Simulation summary

SevenNet-0 (machine-learned potential) run on Sr2Au3AlGe4 (P-4m2), +0.8% [001] uniaxial strain finished: strain energy Es = 0.167 meV/atom, applied uniaxial stress (σ > 0 for tension) = 0.309 GPa
PET-OMat-S (machine-learned potential) run on Y2Ni6AlTl3 (C2/m), +2% biaxial strain in the (100) plane finished: strain energy Es = 5.237 meV/atom, mean in-plane normal stress in the tension-positive convention = 2.269 GPa
MEAM (force field) run on Fe7Cr6 (R-3m), +2% biaxial strain in the (0001) plane, other dimensions held finished: strain energy Es = 11.58 meV/atom, mean in-plane normal stress in the tension-positive convention = 7.180 GPa
PET-OMat-S (machine-learned potential) run on Pt4NiCu5 (P4/mmm), +2% biaxial strain in the (001) plane, other dimensions held finished: strain energy Es = 12.49 meV/atom, mean in-plane normal stress in the tension-positive convention = 7.118 GPa
EAM (force field) run on Zr3Co2Cu (P4/mmm), +0.5% biaxial strain in the (001) plane finished: strain energy Es = 0.242 meV/atom, mean in-plane normal stress in the tension-positive convention = 0.463 GPa
optB88-vdW run on half-Heusler YNiBi, (001) biaxial strain, ε∥ = +2%, ε⊥ = 0 finished: strain energy Es = 11.65 meV/atom, mean in-plane normal stress in the tension-positive convention = 3.930 GPa
rigid-ion Morse (force field) run on Ca2SnO4 (Pbam), -1.5% biaxial strain in the (001) plane finished: strain energy Es = 4.725 meV/atom, mean in-plane normal stress in the tension-positive convention = -3.885 GPa
N12 run on hexagonal-diamond Ge (P63/mmc), +1.5% shear strain between [0001] and [1-100] finished: strain energy Es = 0.588 meV/atom, shear stress τ = 0.577 GPa
MACE-MPA-0 (machine-learned potential) run on GdFeO3-type SrRuO3, applied [010]–[100] shear of +1.12% finished: strain energy Es = 0.299 meV/atom, shear stress τ = 0.676 GPa
PET-OMAD-S (machine-learned potential) run on Cs3NbO4 (Imm2), +1.5% equibiaxial strain in (001) finished: strain energy Es = 1.488 meV/atom, mean in-plane normal stress in the tension-positive convention = 0.605 GPa
r2SCAN run on Mg2C3 (Pnnm), -2% biaxial strain in the (001) plane finished: strain energy Es = 6.605 meV/atom, mean in-plane normal stress in the tension-positive convention = -4.146 GPa
AM05 run on ordered HgSe0.8Te0.2 (R3m), +1.5% equibiaxial strain in (0001) finished: strain energy Es = 3.326 meV/atom, mean in-plane normal stress in the tension-positive convention = 1.123 GPa
PET-OMat-S+D3(BJ) (machine-learned potential) run on Ba2PbZr3O9 (C2), +1.2% equibiaxial strain in (100) finished: strain energy Es = 3.418 meV/atom, mean in-plane normal stress in the tension-positive convention = 3.019 GPa
r2SCAN run on Pd8AuGe2 (C2/m), (001) biaxial strain, ε∥ = +3%, ε⊥ = 0 (remark: doubtful: two programs disagree under PBEsol) finished: strain energy Es = 24.57 meV/atom
EAM (force field) run on TiMo7 (Cmmm), -3% equibiaxial strain in (100) finished: strain energy Es = 38.20 meV/atom, mean in-plane normal stress in the tension-positive convention = -12.91 GPa
PBEsol run on ordered Ta0.5Nb0.5W3 (P4/mmm), +1% equibiaxial strain in (001) finished: strain energy Es = 4.195 meV/atom, mean in-plane normal stress in the tension-positive convention = 5.143 GPa
PET-OMat-S (machine-learned potential) run on tistarite (Ti2O3), +3% [1-100] uniaxial strain finished: strain energy Es = 5.124 meV/atom, applied uniaxial stress (σ > 0 for tension) = 5.289 GPa
r²SCAN+rVV10 run on InBi4Se7 (P-3m1), (0001) biaxial strain, ε∥ = +2%, ε⊥ = 0 finished: strain energy Es = 6.257 meV/atom, mean in-plane normal stress in the tension-positive convention = 1.780 GPa
PBEsol run on corundum-type In2O3 (R-3c), -4.5% uniaxial strain along [1-100], other dimensions held finished: strain energy Es = 25.14 meV/atom, applied uniaxial stress (σ > 0 for tension) = -13.94 GPa
PBEsol run on InAl4N2P3 (R3m), -1% biaxial strain in the (0001) plane finished: strain energy Es = 2.281 meV/atom, mean in-plane normal stress in the tension-positive convention = -2.079 GPa
PBEsol run on Hg4ZnSe4Te (Imm2), -1% biaxial strain in the (001) plane finished: strain energy Es = 0.787 meV/atom, mean in-plane normal stress in the tension-positive convention = -0.420 GPa
PET-OMAD-S (machine-learned potential) run on InSiO3 (P-31m), -1% [1-100] uniaxial strain finished: strain energy Es = 0.703 meV/atom, applied uniaxial stress (σ > 0 for tension) = -1.689 GPa
PET-OMAD-S (machine-learned potential) run on A15 Mo3Si (Pm-3n), under uniaxial strain of -4.5% in the [001] direction, other dimensions fixed finished: strain energy Es = 50.11 meV/atom, applied uniaxial stress (σ > 0 for tension) = -26.64 GPa
r²SCAN+D4 run on Li3N (P6/mmm), -2% equibiaxial strain in (0001) finished: strain energy Es = 4.693 meV/atom, mean in-plane normal stress in the tension-positive convention = -3.664 GPa
PET-OMat-S (machine-learned potential) run on Sc4Zr2Al2SiC (I4/mmm), -3.6% [100] uniaxial strain finished: strain energy Es = 10.32 meV/atom, applied uniaxial stress (σ > 0 for tension) = -4.448 GPa
SevenNet-0 (machine-learned potential) run on Sc2SiSe (R-3m), under uniaxial strain of +3% in the [11-20] direction, other dimensions fixed finished: strain energy Es = 5.775 meV/atom, applied uniaxial stress (σ > 0 for tension) = 2.943 GPa
EAM (force field) run on TiMoCo6 (P-6m2), -2% equibiaxial strain in (0001) finished: strain energy Es = 10.05 meV/atom, mean in-plane normal stress in the tension-positive convention = -6.829 GPa
PET-OMat-S (machine-learned potential) run on Sr2IrPtSi2 (P-4m2), applied [100]–[001] shear of +3.6% finished: strain energy Es = 3.118 meV/atom, shear stress τ = 0.319 GPa
PET-OMAD-S (machine-learned potential) run on Ti4CN3 (Cmmm), +1.6% uniaxial strain along [010] finished: strain energy Es = 3.744 meV/atom, applied uniaxial stress (σ > 0 for tension) = 7.733 GPa
SevenNet-0 (machine-learned potential) run on RbMg4Sb3 (P4/mmm), +0.5% [001] uniaxial strain finished: strain energy Es = 0.045 meV/atom, applied uniaxial stress (σ > 0 for tension) = 0.093 GPa
SevenNet-0 (machine-learned potential) run on ScPtAuCu (Pmmm), +2.25% equibiaxial strain in (001) finished: strain energy Es = 7.993 meV/atom, mean in-plane normal stress in the tension-positive convention = 3.514 GPa
rVV10 run on TiSn3SSe7 (P3m1), +0.75% equibiaxial strain in (0001) finished: strain energy Es = 0.981 meV/atom, mean in-plane normal stress in the tension-positive convention = 0.797 GPa